Simulation summary

Task: estimate the r2SCAN+rVV10 result for the ligand transfer F* + Si(CH3)3(NMe2) → NMe2* + SiF(CH3)3, which hands NMe2 to a top Si atom (originally bonded to 3 O and 1 F) on amorphous SiO2 with 4.1 F per nm² (1.45 nm² cell) (remark: not checked against measurements; one patch of a glass that a learned potential made; the surface is metastable, as it has a lower form).
Answer: adsorption energy before reaction (negative if bound) -0.55 eV, reaction energy (from the separated reactants to the separated products) -0.36 eV, reaction energy (from the separated reactants to the adsorbed products, before desorption) -0.56 eV and desorption energy of the gaseous product 0.20 eV

Q: What does rev-vdW-DF2 on r2SCAN+rVV10 geometries give for the reaction La-O + H2 → La-H + H-O of one molecule with one La-O bond in LaAlO₃ in non-crystalline form (at one 2.5 Å bond picked as typical, with the attacked La bonded to 8 O, and the leaving O to 1 Al and 3 La at angles of 92°, 98° and 104° to the bond) (remark: barely checked against measurements; a learned potential made the glass; other bonds change too; probably about 0.2 eV too low, to judge by coupled cluster on molecules; the search is unsure in glasses with a metal; leaves out any barrier to the bond's final parting; includes a lasting rearrangement of the glass)?
A: The transition-state energy (relative to the free gas and the empty glass) is 1.79 eV.

Q: What does binary-encounter-Bethe (BEB) theory on Hartree-Fock orbitals with an ωB97M-V threshold give for gaseous InCl2(hfac) (name: dichloro(hexafluoroacetylacetonato)indium) (remark: not checked against measurements)?
A: The electron energy at the peak of the ionization cross section is 101 eV.

Task: estimate the r2SCAN + T-matrix and Boltzmann transport result for a Ce dopant on a Ga site (Ce_Ga) in hexagonal GaN (charge +1, no free-carrier scattering, 1e20 defects/cm³) (remark: this method missed its lab check on dopants that give free carriers; the defect's scattering is probably a little low).
Answer: lattice thermal conductivity at 300 K (perpendicular to c) 89.4 W/(m K) and lattice thermal conductivity at 300 K (along c) 86.7 W/(m K)

Task: estimate the rev-vdW-DF2 result for an ordered monolayer of the carboxylic acid C13H23F3O2 (R-COOH → RCOO* + ½ H2, R = 12,12,12-trifluorododecyl) on bare Ir(111) (4.49 molecules per nm², 2 per cell) (remark: this kind of calculation missed its lab check; such changes were mostly too negative).
Answer: change in work function on coating -0.19 eV

Q: What does PBEsol give for W diffusion along the (11-23)[1-100] symmetric tilt grain boundary in hcp Ru (remark: the same calculation in r2SCAN missed its lab check)?
A: The activation energy including any defect formation (along [1-100]) is 2.95 eV and the activation energy including any defect formation (along [11-2-2]) is 3.24 eV.

Q: What does r2SCAN+rVV10 give for one HCl molecule in organosilicate glass (SiCOH) with one methyl group to three Si (modelled as Si30C10O55H30) (at one cell's bottleneck, centred 1.07 Å from the nearest atom of the undisturbed glass, closest contact H to O 1.76 Å, at the transition state) (remark: the glass is a bond-switching model; one of the path's saddles is unconfirmed, so the barrier may be too low; the top is approximate, as no saddle converged)?
A: The Bader charge of the molecule is -0.02 e, the bond length in the molecule is 1.303 Å, the largest displacement of an atom of the glass is 1.83 Å and the strain energy of the glass is 0.59 eV.

Q: What does PBEsol ΔSCF on r2SCAN+rVV10 geometries give for a surface O atom (bonded to 3 Mg, and to Ti of the adsorbate; 0.1 Å above the adsorbate-free surface's top heavy atom) beside the adsorbed product of the step O-H* + TiCl4 → O-TiCl3* + HCl on hydroxylated MgO(111), with 13.1 bridging OH per nm² (coverage 1.09 per nm²) (remark: its lab check passed, but had no case like this; the product may have lower forms)?
A: The core-level O 1s binding energy (from the vacuum level of the adsorbate-free surface, calibrated to one measured line) is 533.00 eV and the core-level O 1s binding-energy shift (relative to the substrate's own line) is 0.64 eV.

Task: estimate the r2SCAN+rVV10 on rev-vdW-DF2 geometries result for an ordered monolayer of the alcohol C8H18O (R-OH → RO* + ½ H2, R = octyl) on bare Ni(111) substrate (5.5 molecules per nm², 2 per cell) (remark: not checked against measurements).
Answer: reaction energy per molecule (from the uncoated surface and the gas, negative if favourable) -1.40 eV and work function of the uncoated surface 5.02 eV

Task: estimate the DD-r2SCAN result for a Ni dopant on a Zr site (Ni_Zr) in m-O₂Zr (net spin 1 μB at charge +1 and 2 μB at charge 0) (remark: the same atoms are lower as another defect; such values missed their lab check).
Answer: emission width at 0 K (electron capture at charge +1) 0.64 eV

Q: What does RPBE//rev-vdW-DF2 give for *Co(CO)₃(NO) decomposition to *Co(CO)₃ + *NO over the Si-terminated (111) facet of CoSi₂ already covered by 5.4 I adatoms per nm² (1.12 nm² cell) (remark: the clean surface's value is doubtful; only an estimate, as no saddle converged)?
A: The energy of the transition state less that on the clean surface, both relative to the gas is 1.80 eV.

Task: estimate the r2SCAN+rVV10 result for non-polar orthorhombic (Pbcn) Hf0.5Zr0.5O2 with La on 3.12% of the cation sites and F on 1.56% of the anion sites (stress-free, one quasi-random Zr16Hf15LaO63F cell).
Answer: volume per cation site 36.96 Å³

Q: What does r2SCAN ΔSCF on r2SCAN+rVV10 geometries give for a surface Ga atom (bonded to 3 O, and to N of the adsorbate; 0.9 Å below the adsorbate-free surface's top heavy atom) beside reacted Hf(NEtMe)4 (turned into C12H33HfN4 (with H from the slab, on Ga and O)) on amorphous InGaZnO₄ bearing 6.9 OH groups per square nanometer (coverage 0.43 per nm²) (remark: its lab check passed, but had no case like this; one small patch, and a learned potential made the glass; the surface is metastable, as it has a lower form; other products may be lower)?
A: The core-level Ga 2p3/2 binding-energy shift (relative to the substrate's own line) is 0.20 eV, the initial-state part of the Ga 2p3/2 shift (relative to the substrate's own line) is 0.02 eV and the final-state (screening) part of the Ga 2p3/2 shift (relative to the substrate's own line) is 0.18 eV.

Q: What does r2SCAN give for an isolated 1.86 nm thick (100) slab of AlSc (No. 221) (11 atomic layers, both faces Al-terminated, 300 K, current along [010]) (remark: not checked against measurements)?
A: The ballistic conductance per width is 9.31 G₀/nm, the ballistic conductance per cross-sectional area is 0.389 ×10¹⁵ S/m², the ratio to the bulk's ballistic conductance per area is 1.03 and the ratio to the bulk's conductivity (at the same constant relaxation time) is 1.02.

Q: What does PBEsol on r2SCAN+rVV10 geometries give for a shorted capacitor of polar (Pca21) Hf0.5Zr0.5O2 (001) between Ta-ended TaN(111) electrodes (8 cation planes thick, ordered alloy, rock-salt TaN strained to fit the film, abrupt single-domain model, polarization counted from cubic fluorite, with 1/2 O added for each outermost cation at its top interface, polarized toward the top interface) (remark: not checked against measurements; an electrode reconstructed; an electrode reconstructed in the reference capacitor)?
A: The shift of the top interface's electron barrier from the stoichiometric interface's is -0.64 eV.

Q: What does ωB97M-V/SMD//B3LYP-D4 give for the first transition state of In-O bond breaking in the aqueous etching of In₂O₃ by H₃PO₄ (modeled with the InCl₂(H₂O)-OIn(OH)₂(H₂O) cluster) (3 further explicit waters, etchant at 1 mol/L, a path on which the metal first binds the new group; at this point: In-O forms and H transfer)?
A: The In-O Wiberg bond order (bond to the leaving group) is 0.43, the intrinsic atomic orbital charge on the central In is 1.32 e, the intrinsic atomic orbital charge on the leaving O is -0.89 e and the In-O Wiberg bond order (forming bond) is 0.07.

Q: What does PBEsol ΔSCF on r2SCAN+rVV10 geometries give for a surface Al atom (bonded to 8 Al, and to Co of the adsorbate; 0.2 Å above the adsorbate-free surface's top heavy atom; one of 2 alike) beside the adsorbed product of the step CCTBA → CO* + C11H10Co2O5* (CCTBA dissociates at its Co-C bond) on adsorbate-free Al(111) (coverage 0.91 per nm²) (remark: its lab check passed, but had no case like this; the product may have lower forms)?
A: The core-level Al 2p3/2 binding energy (from the Fermi level, calibrated to one measured line) is 72.86 eV and the core-level Al 2p3/2 binding-energy shift (relative to the substrate's own line) is 0.22 eV.

Task: estimate the LDA result for a bilayer of GaSe-type Ga2SSe (S-Ga-Ga-Se from the bottom) on H-MoTe2 sliding from AbA BccB to AbA CaaC stacking (sites lettered from the bottom, anions in capitals, strained to a common lattice) (remark: not checked against measurements; the LDA lacks long-range dispersion).
Answer: interlayer binding energy (in AbA BccB stacking) 11.14 meV/Å²

Q: What does r2SCAN give for Fe-doped wurtzite GaN with Fe on 16.7% of cation sites (stress-free, one quasi-random Ga40Fe8N48 cell) (remark: not checked against measurements; an electronic state is unsure)?
A: The longitudinal sound speed along c at open circuit is 7.95 km/s.

Q: What does r2SCAN give for B on Si's site next to N on O's site in Si2N2O (Cmc21) (charge +2, C1 symmetry, atom: the defect's N, with 1 N and 1 B as neighbours) (remark: the ground state's spin is unsure)?
A: The single-atom (Einstein) wavenumber (stiffest axis, with all other atoms held) is 1034 cm-1, the single-atom (Einstein) wavenumber (middle axis, with all other atoms held) is 673 cm-1 and the single-atom (Einstein) wavenumber (softest axis, with all other atoms held) is 459 cm-1.

Q: What does r2SCAN on HSE06 geometries give for a Sn substitutional paired with a B substitutional (Sn_C–B_C) in C (No. 227) (charge 0, spin 1/2, about C3v symmetry, nucleus: Sn with 6 C at 1.89 to 2.56 Å and 1 B at 1.94 Å, part of the defect, 1.94 Å from the atom with the most spin) (remark: the isotropic part lacks core polarization)?
A: The isotropic ¹¹⁹Sn hyperfine coupling a is -1258 MHz and the axial ¹¹⁹Sn hyperfine coupling b (A∥ = a + 2b) is -417 MHz.

Q: What does LDA give for Sr-Zr co-doped wurtzite GaN with 8.33% Sr and 8.33% Zr on the cation sites (stress-free, one quasi-random Ga40Sr4Zr4N48 cell) (remark: the same calculation in r2SCAN+rVV10 missed its lab check)?
A: The optical permittivity perpendicular to c is 6.26 and the optical permittivity along c is 6.46.

Q: What does HSE06 on r2SCAN geometries give for a Ga atom (bonded to 4 O; 3.99 Å from the defect) at an O vacancy (charge +2; the missing O was bonded to 4 Zn; nearest metals Zn at 2.2 Å, Zn at 2.6 Å, Zn at 2.8 Å, Ga at 3.1 Å and Zn at 3.3 Å) in amorphous Ga-Zn-O with Ga:Zn = 1:2 (remark: such values missed their lab check; a learned potential made the glass; includes a lasting rearrangement of the glass)?
A: The quadrupole coupling C_Q of ⁷¹Ga is 12.3 MHz.

Q: What does rev-vdW-DF2 give for a WSSe/WSSe bilayer whose lower layer has its Se side up and upper layer its Se side down (S-W-Se then Se-W-S from the bottom), sliding from AbA BcB to AbA CaC (under a vertical pressure of 2 GPa, sites lettered from the bottom, anions in capitals) (remark: not checked against measurements)?
A: The lattice constant (fixed at the lone layer's) is 3.234 Å, the change in the electrostatic potential step (vacuum above minus below) is 123.9 mV, the switchable 2D polarization (half the magnitude of the change in the vertical dipole per area) is 0.548 pC/m, the 2D elastic constant C11 of one layer is 137.3 N/m and the 2D elastic constant C12 of one layer is 26.4 N/m.